Calculated properties

[rev-vdW-DF2] the reaction CCHCHCHCO* → CCHCHCHC* + O* on Rh(100) (remark: this method missed its lab check): activation barrier relative to the adsorbed reactant = 0.95 eV
[optB88-vdW//rev-vdW-DF2] reaction Ru(dmpd)2* → Ru(dmpd)* + dmpd* on Ru(0001), dmpd: 2,4-dimethylpentadienyl (remark: the same calculation in rev-vdW-DF2 missed its lab check; the path may rise further; only an estimate, as no saddle converged): activation barrier relative to the adsorbed reactant = 0.31 eV, TS energy vs. gas-phase reactant = -1.10 eV
[optB88-vdW//rev-vdW-DF2] decomposition of adsorbed CH2CCHC to adsorbed CH2C and adsorbed CHC on Ir(111) with 3.9 preadsorbed O atoms per nm², slab cell with a surface area of 1.03 nm² (remark: the same calculation in rev-vdW-DF2 missed its lab check on clean surfaces' barriers): activation barrier relative to the adsorbed reactant = 1.46 eV, reverse activation barrier from the separately adsorbed products = 0.89 eV, transition-state destabilization relative to the clean surface, both energies referenced to the gas (positive = less stable) = 0.36 eV
[RPBE//rev-vdW-DF2] the reaction HCOOH* → HCO* + OH* on Mo(110) precovered with 6.2 O per nm², 1.12 nm² cell (remark: the layer rearranges into a higher form than its reference, and a lower one may exist): activation barrier relative to the adsorbed reactant = 0.31 eV, reverse activation barrier from the separately adsorbed products = 1.47 eV, transition-state destabilization relative to the clean surface, both energies referenced to the gas (positive = less stable) = 0.59 eV
[rev-vdW-DF2] the reaction Al(CH3)2Cl* → Al(CH3)2* + Cl* on Al/Ni-terminated NiAl(110) precovered with 1.2 iPr-amd per nm², 1.64 nm² cell, iPr-amd: N,N'-diisopropylacetamidinate (remark: this method missed its lab check on clean surfaces' barriers): activation barrier relative to the adsorbed reactant = 0.39 eV, TS energy vs. gas-phase reactant = -0.53 eV
[optB88-vdW//rev-vdW-DF2] decomposition of chemisorbed or physisorbed AlCl4 to surface-bound AlCl3 and Cl on Al/Ru-terminated RuAl(110) (remark: the same calculation in rev-vdW-DF2 missed its lab check): activation barrier relative to the adsorbed reactant = 0.29 eV
[rev-vdW-DF2] reaction Ni(tmeda)Cl2* → NiCl2* + tmeda* on Ni/Si-terminated NiSi(111) precovered with 7.8 Ni per nm², 1.54 nm² cell, tmeda: tetramethylethylenediamine (remark: this method missed its lab check on clean surfaces' barriers; an adsorbed state may be short-lived; it may split as it lands; the path may rise further; only an estimate, as no saddle converged): activation barrier relative to the adsorbed reactant = 0.37 eV